Calculated properties

1. Ag2PdSn [P4/mmm, #123]: rSCAN (remark: doubtful: it includes the strain energy of another functional's geometry) energy of mixing from Pd3Sn and Ag3Sn in the Pm-3m structure -6.124 meV/atom